At the DFT (LDA) level, the (100) surface plane of B$_3$N$_2$As (No. 12) (5.4 Å film) shows a work function of 5.32 eV.
At the revPBE+D3(BJ) level, a (11-20) film of In2PSb (about 9 Å thick ({110} on the underlying cubic axes), with Bi for the outermost Sb) shows an electron affinity χ of 3.61 eV.
According to DFT-PBEsol, the (11-20) surface of YScInN3 (P3m1) (5.0 Å film) has a mean NN distance of 2.134 Å, a film thickness (nucleus to nucleus) of 3.413 Å and a separation of the closest pair of atoms of 2.024 Å.
According to DFT-PBE, a neutral oxygen vacancy defect (Vac$_{\mathrm{O}}$) (next to 2 Ti) in Pb$_2$HfTiO$_6$ (No. 6) (30-atom cell) has a computed largest spacing between adjacent energy levels near the Fermi level of 1.408 eV and a computed ε(lowest unoccupied) − ε(highest occupied) of 0.873 eV.